The reaction SH* → S* + H* (decomposition of an adsorbed fragment; the group's H moves to a surface P atom that is three or more bonds from its site, and its S atom bonds to a surface Ga atom that is two bonds from its site) at two bonded surface atoms (Ga-SH and P-H) on otherwise uncovered GaP(110) (cell area 1.25 nm²) was studied in transition-state theory on RPBE//r2SCAN+rVV10 (remark: r2SCAN+rVV10 missed its lab check on barriers), where its log10 of the rate constant of crossing the barrier in s⁻¹ (from the start of the path, 400 °C) equals 6.5, its log10 of the rate constant of crossing the barrier in s⁻¹ (from the start of the path, 550 °C) equals 7.4 and its log10 of the rate constant of crossing the barrier in s⁻¹ (from the start of the path, 700 °C) equals 8.1.

A C atom (in a molecule with no bond to the surface; bonded to H and 2 N; C-N 1.32 to 1.35 Å) of intact adsorbed 1,2,4-triazole on Si(100)-(2×1) with every dimer capped by one OH and one H, the OH groups aligned on one side of the row (coverage 0.85 × 10¹⁴ cm⁻²) was studied in HSE06 ΔSCF on r2SCAN+rVV10 geometries (remark: the surface is metastable, as it has a lower form), where its core-level C 1s binding energy (from the vacuum level of the adsorbate-free surface, calibrated to one measured line) equals 291.12 eV.

Within binary-encounter-Bethe (BEB) theory on G0W0 levels//ωB97X-D3(BJ), gaseous W(CO)5(SMe2) (name: pentacarbonyl(dimethyl sulfide)tungsten) (remark: not checked against measurements) is found to have a total electron-impact ionization cross section at 50 eV of 29.5 Å², a total electron-impact ionization cross section at 70 eV of 31.7 Å², a total electron-impact ionization cross section at 100 eV of 31.3 Å², a total electron-impact ionization cross section at 200 eV of 25.5 Å², a total electron-impact ionization cross section at 500 eV of 15.3 Å² and a total electron-impact ionization cross section at 1000 eV of 9.35 Å².

A hafnium–carbon defect pair (Hf_Si–C_Si) in alpha-quartz SiO2 (charge +1, spin 1/2, about C1 symmetry, nucleus: Si with 4 O at 1.60 to 1.62 Å, 3.38 Å from the atom with the most spin) was studied in PBEsol on HSE06 geometries (remark: the isotropic part lacks core polarization), where its isotropic ²⁹Si hyperfine coupling a equals 1.33 MHz and its axial ²⁹Si hyperfine coupling b (A∥ = a + 2b) equals -0.60 MHz.

Within rev-vdW-DF2, AbA Ba-stacked BP on MoSSe, with the MoSSe atomic planes Se, Mo, S from the bottom up (stacking notation starts at the bottom, capitals mark anions, common in-plane lattice imposed on the layers) (remark: not checked against measurements) is found to have an electrostatic potential step (vacuum above minus below) of -596.9 mV, an interlayer shear mode of rigid layers of 12.3 cm-1 and an interlayer breathing mode of rigid layers of 54.5 cm-1.

A Ga atom (bonded to 5 O; to 4 O without the defect; 3.37 Å from the defect) at interstitial H (charge -1; as H on metal; nearest metals Zn at 1.7 Å, Ga at 1.9 Å, Ga at 2.8 Å, In at 2.8 Å and Zn at 2.9 Å) in amorphous InGaZnO_x (In/Ga/Zn molar ratio 1/3/6) was studied in HSE06 on r2SCAN geometries (remark: such values missed their lab check; a learned potential made the glass; usually not the lowest form at this charge), where its quadrupole coupling C_Q of ⁷¹Ga equals 19.6 MHz.

Within ωB97M-V/C-PCM//B3LYP-D4, oxidation of the Ge-H bond of GeH2(GeH3)-H (Ge cluster model) by H2O2(aq) with NH3(aq) (extra explicit H2O: 3, etchant: 1 M and preassociated, oxidation: single-step) (remark: this method missed its lab check; B3LYP-D4 and ωB97M-V disagree, so the saddle may be misplaced; probably too high, as this functional overestimates saddles with a long O-O bond; ωB97M-V's barriers for Ge and SiGe are far above those from measured etch rates) is found to have a Gibbs energy barrier at 25 °C (largest rise from the reactants or any minimum reached first) of 179.0 kJ/mol and a log10 of the Eyring rate per bond in s⁻¹ (25 °C, 1 mol/L of preassociated etchant) of -18.6.

Within HSE06 on r2SCAN geometries, an O atom (bonded to 2 In and 1 Ga at 1.95 to 2.09 Å) in a-In-Ga-O (cation ratio In:Ga = 3:1) (defect-free, melt-quenched sample 8) (remark: such values missed their lab check; a learned potential made the glass) is found to have a quadrupole coupling C_Q of ¹⁷O of 4.25 MHz.

Within HSE06 hybrid DFT, interstitial H at the (110) twin boundary in monoclinic HfO2 (charge state -1, one solute atom per 1.15 nm²) (remark: not checked against measurements; no finite-size charge correction) is found to have a segregation energy from an interstitial site in bulk HfO2 (negative if bound) (most stable site) of -0.34 eV.

Within DD-PBE0 on HSE06 geometries, a sulfur-for-oxygen substitution (S_O) in monoclinic Ga2O3 (charge +1, spin 1/2, on the O site with 3 Ga at a mean 1.91 Å, about C1 symmetry, nucleus: Ga with 5 O at 1.92 to 2.12 Å and 1 S at 2.32 Å, 2.32 Å from the atom with the most spin) (remark: this charge is never the stable one) is found to have a net spin on the atom (in its Voronoi cell) of -0.001 electrons.

Within DFT-LDA, Ga-doped m-ZrO2 (P21/c), 6.25 cat% Ga, with 1.56% compensating O vacancies (on a (001) polar-phase template at +3% epitaxial strain, in its own energetically favored orientation, one Zr30Ga2O63 quasirandom configuration) (remark: not checked against measurements; the polar phase is strongly distorted) is found to have an energy relative to the polar Pca21 film of -92.1 meV per formula unit.

the aqueous oxidation of the Si-H bond of SiH-H on an edge of a ten-atom cage cut from silicon and capped with H, as on a (100) face (a cluster model of silicon) by H2O2 with HCl (3 further explicit waters, etchant at 1 mol/L, its parts already together, one-step oxidation) was studied in ωB97M-V/SMD//B3LYP-D4 (remark: this method missed its lab check), where its electronic energy of the reactant complex relative to the separated reactants equals -22.0 kJ/mol and its electronic energy of the product complex relative to the separated reactants equals -460.0 kJ/mol.

A surface O atom (bonded to H and Al, and to Mo of the adsorbate; 0.5 Å below the adsorbate-free surface's top heavy atom) beside intact adsorbed MoCl5 on am-Al2O3 with a surface OH concentration of 7.2 per nm² (coverage 0.90 × 10¹⁴ cm⁻²) was studied in PBEsol ΔSCF on r2SCAN+rVV10 geometries (remark: its lab check passed, but had no case like this; one small patch, and a learned potential made the glass; the surface is metastable, as it has a lower form), where its core-level O 1s binding energy (from the vacuum level of the adsorbate-free surface, calibrated to one measured line) equals 537.28 eV and its core-level O 1s binding-energy shift (relative to the substrate's own line) equals 1.24 eV.

Within r2SCAN ΔSCF, a metal with a share of the trapped electrons at an O vacancy (charge 0) in amorphous InGaZnO_x (In/Ga/Zn molar ratio 1/3/2) (remark: not checked against measurements; a learned potential made the glass; some sites include a lasting rearrangement of the glass) is found to have a core-level Ga 2p binding-energy shift (relative to its element's mean in the defect-free film, mean over 35 sites where that is Ga) of -0.32 eV, a core-level Ga 2p binding-energy shift (relative to its element's mean in the defect-free film, lowest of 35 sites where that is Ga) of -0.77 eV, a core-level Ga 2p binding-energy shift (relative to its element's mean in the defect-free film, highest of 35 sites where that is Ga) of 0.25 eV, a scatter (1σ) of the core-level Ga 2p binding-energy shift (over 35 sites where that is Ga) of 0.25 eV, a core-level Ga 2p binding-energy shift (relative to its element's mean in the defect-free film, mean over the 32 sites where it's bonded to 3 O) of -0.33 eV and a core-level Ga 2p binding-energy shift (relative to its element's mean in the defect-free film, mean over the 3 sites where it's bonded to 4 O) of -0.22 eV.

C on As's site next to a vacancy of Ga in zinc-blende GaAs [F-43m] (net spin 0 μB at charge 0 and 1 μB at charge -1, in a metastable form at charge -1) was studied in r2SCAN meta-GGA (remark: the same atoms are lower as another defect; the pair isn't bound at some charges; this method missed its lab check), where its transition level above valence band (0/-1) equals 0.85 eV and its transition level below conduction band (0/-1) equals 0.11 eV.

Within r2SCAN+rVV10, an unsupported 6-cation-layer slab model of the rutile (P42/mnm) SnO2 (110) surface (2×1, bare, 1 Ti for Sn per cell (43 Å²), dopants in the cation layer just beneath the outermost one) (remark: not checked against measurements) is found to have a solution energy (taking up rutile TiO2 and giving off rutile SnO2) of 0.263 eV per Ti and a change on doping in the vacuum-level step (face near the dopants minus far face) of 0.15 eV.

A C atom (bonded to 6 Ti of the surface) of reacted Mo(CO)6 (split into C4MoO4 (on Ti), C (on Ti), O (on Ti) and CO (on Ti)) on adsorbate-free Ti (0001) facet (coverage 0.84 × 10¹⁴ cm⁻²) was studied in RPBE ΔSCF on r2SCAN+rVV10 geometries (remark: not checked against measurements; other products may be lower), where its core-level C 1s binding-energy shift (relative to C bonded to O and Mo in gaseous hexacarbonylmolybdenum, after adding the adsorbate-free surface's work function) equals -6.72 eV.

theta-phase CuAl2, (112)[1-10] symmetric tilt GB, Ni on Al site (most favorable segregation site, 1 solute per 0.83 nm²) was studied in r2SCAN meta-GGA, where its shortest Ni-Al distance from the solute equals 2.32 Å, its shortest Ni-Cu distance from the solute equals 2.47 Å and its Voronoi volume of the Ni solute equals 12.6 Å³.

Within HSE06-D3(BJ)//r2SCAN+rVV10, the reaction Zr* + 4 F* + SiI4(g) → Zr vacancy + ZrF3I(g) + SiFI3(g) at a top Zr atom (originally bonded to 6 F) on amorphous ZrF4 (1.39 nm² supercell) (remark: r2SCAN+rVV10 missed its lab check on which materials etch; one site of one small amorphous model) is found to have an overall reaction energy per atom removed of 2.59 eV.

An In atom (with a share of the trapped electrons; neighbours O at 2.17, 2.31 and 2.47 Å; nearest metal Ga at 2.87 Å; 1.45 Å from the defect) at an O vacancy with one H 2.0 Å away (charge -1; as H on metal; the missing O was bonded to 1 In and 2 Ga; the metals nearest to the vacant site are In at 1.5 Å, Ga at 2.0 Å, Ga at 2.6 Å, Zn at 3.3 Å and Ga at 3.4 Å) in amorphous In-Ga-Zn oxide (In:Ga:Zn = 2:3:1) was studied in r2SCAN meta-GGA (remark: not checked against measurements; a learned potential made the glass; it may ionize in a larger cell; metals trap two of the electrons, and in HSE06 such forms are almost never as stable as charge +1; without the cell's charged background, about 0.2 eV higher per unit of positive charge; with the core hole its sign may differ), where its initial-state In 1s binding-energy shift (relative to its element's mean in the defect-free film) equals 0.04 eV and its initial-state In 1s binding-energy shift (relative to the same atom without the defect) equals 0.01 eV.

the gas-phase dissociative electron attachment e⁻ + SeMe(OSiMe3) → SeMe⁻ + OSiMe3 was studied in B2GP-PLYP-D3(BJ)//ωB97X-D3(BJ) (remark: not checked against measurements), where its thermochemical threshold energy at 0 K equals 1.18 eV.

Within r2SCAN meta-GGA, AlN (wurtzite), Mg content 25% and Ta content 12.5% of cation sites ((0001) film with εxx = εyy = -3% in the film plane, one Al30Mg12Ta6N48 SQS supercell, all dipoles reversed together via the layered hexagonal structure) (remark: the same calculation in r2SCAN+rVV10 missed its lab check; real films switch at far lower fields) is found to have an intrinsic coercive field from the path's steepest slope (forward) of 38.4 MV/cm and an intrinsic coercive field from the path's steepest slope (backward) of 36.5 MV/cm.

Within PBE0-D3(BJ)/SMD//B3LYP-D4, the aqueous cleavage of the Si-O bond of Si(OSiH3)F2-OSiH3 (a cluster model of SiO2) by OH⁻ (4 further explicit waters, etchant at 1 mol/L, associative path) (remark: this method missed its lab check) is found to have a Gibbs energy barrier at 25 °C (largest rise from the reactants or any minimum reached first) of 59.2 kJ/mol and a log10 of the Eyring rate per bond in s⁻¹ (25 °C, 1 mol/L of etchant) of 2.4.

Within HSE06 hybrid DFT, an iron-for-silicon substitution (Fe_Si) in beta-SiC (3C polytype, charge -1, spin 5/2, about Td symmetry, nucleus: Si with 4 C at 1.85 to 1.89 Å, 3.08 Å from the atom with the most spin, mean of 12 alike) (remark: the isotropic part lacks core polarization) is found to have an isotropic ²⁹Si hyperfine coupling a of -4.01 MHz and an axial ²⁹Si hyperfine coupling b (A∥ = a + 2b) of -0.58 MHz.

CHOH adsorbed on Ir(111) precovered with 2.5 Me-amd per nm² (1.61 nm² cell, Me-amd: N,N'-dimethylacetamidinate) was studied in optB88-vdW//rev-vdW-DF2 (remark: the same calculation in rev-vdW-DF2 missed its lab check on clean surfaces; the clean surface's cell may differ in width), where its change in adsorption energy from the clean surface (positive if weaker) equals 0.19 eV.

Within HSE06 on r2SCAN geometries, an O atom (bonded to 3 In and 1 Ga; to 2 In and 1 Ga without the defect; 2.34 Å from the defect) at an O vacancy with two H 3.6 and 3.9 Å away (charge +2; as one H on metal and a hydroxyl; the missing O was bonded to 1 In and 3 Zn; the metals nearest to the vacant site are Zn at 1.7 Å, Zn at 2.2 Å, Zn at 2.2 Å, In at 2.5 Å and Zn at 3.0 Å) in amorphous InGaZnO_x (In/Ga/Zn molar ratio 2/1/3) (remark: such values missed their lab check; a learned potential made the glass) is found to have a quadrupole coupling C_Q of ¹⁷O of 2.84 MHz.

CHOH* ⟶ HCO* + H* on the Si-terminated ZrSi2(021) surface (c < a < b) was studied in rev-vdW-DF2 (remark: not checked against measurements), where its reaction energy (each species adsorbed separately) equals -0.68 eV.

Al on Ge's site next to Y on Ge's site in α-quartz GeO2 [P3121] (in its lowest form at each charge) was studied in HSEsol (remark: the pair may not be bound; not checked against measurements), where its transition level above valence band (-1/-2) equals 3.20 eV, its pressure coefficient of the transition level's height above the valence band (-1/-2) equals -36 meV/GPa and its pressure coefficient of the transition level's depth below the conduction band (-1/-2) equals 81 meV/GPa.

Rh(acac)(CO)2 adsorbed on Rh(211) precovered with 5.6 CH3 per nm² (1.78 nm² cell, acac: acetylacetonate) was studied in r2SCAN+rVV10//rev-vdW-DF2 (remark: the same calculation in rev-vdW-DF2 missed its lab check on clean surfaces; an adsorbed state may be short-lived; the slab's lower magnetic state isn't used), where its change in adsorption energy from the clean surface (positive if weaker) equals 1.80 eV.

Within harmonic transition-state theory on r2SCAN+rVV10//rev-vdW-DF2, MoF6(ads) → MoF5(ads) + F(ads) on Mo(321) at an O precoverage of 10.8 nm⁻² (supercell area of 1.11 nm²) (remark: the same calculation in rev-vdW-DF2 missed its lab check on clean surfaces' barriers; the layer rearranges into a higher form than its reference, and a lower one may exist; it may split as it lands; may be too fast, as any rise to the separated fragments isn't counted; further bonds break past the saddle) is found to have a log10 of the forward rate constant in s⁻¹ (200 °C) of 9.2, a log10 of the forward rate constant in s⁻¹ (300 °C) of 9.7 and a log10 of the forward rate constant in s⁻¹ (400 °C) of 10.1.

an antiparallel bilayer of CdI2-type ZnBr2 on HfSe2 in AbC CbA stacking (stacking notation starts at the bottom, capitals mark anions, common in-plane lattice imposed on the layers) was studied in rev-vdW-DF2 (remark: not checked against measurements), where its electrostatic potential step (vacuum above minus below) equals 102.8 mV.

amorphous Ta60C15N25 (melt-quenched) was studied in DFT (PBEsol) (remark: a learned potential made the glass), where its shortest distance from C to the nearest C equals 2.55 Å, its shortest distance from C to the nearest N equals 2.50 Å, its shortest distance from C to the nearest Ta equals 2.01 Å, its shortest distance from N to the nearest N equals 2.45 Å, its shortest distance from N to the nearest Ta equals 1.97 Å and its shortest distance from Ta to the nearest Ta equals 2.61 Å.